DFT results

With DFT (PBEsol), we obtain for Pd2CuAgSn8 [I4/mmm] a bulk modulus K of 81 GPa.

Calculations on Nb3Bi [Pm-3n] with PET-OMAD-S (machine-learned potential) yield a bulk modulus K of 160 GPa.

With hybrid DFT (HSE06), we obtain for Sb2AlP2As [P-3m1] a bulk modulus K of 89 GPa.

With DFT (PBEsol), we obtain for TiSn3S6Se2 [R-3m] a bulk modulus K of 40 GPa.

With MACE-MPA-0 (machine-learned potential), we obtain for Nb2MoRu4Rh [P4/mmm] a bulk modulus K of 240 GPa.

Calculations on NiAl4Pb [P4/mmm] with hybrid DFT (HSE06) yield a bulk modulus K of 67 GPa.

With DFT (PBEsol), we obtain for ordered Cs2Se0.5Te0.5 [R-3m] a bulk modulus K of 12 GPa.

With DFT (PBEsol), we obtain for CdHg5Se2Te4 [C2] a bulk modulus K of 45 GPa.

With DFT-LDA, we obtain for PbSnSSe [Pmm2] a bulk modulus K of 52 GPa.

With DFT (r2SCAN), we obtain for Pd3Cu [Pmm2] a bulk modulus K of 177 GPa.

With HISS, we obtain for ordered Mg0.5Zn0.5Y [Fm-3m] a bulk modulus K of 52 GPa.

Calculations on Zr2TiRh3 [P4/mmm] with DFT (PBEsol) yield a bulk modulus K of 188 GPa.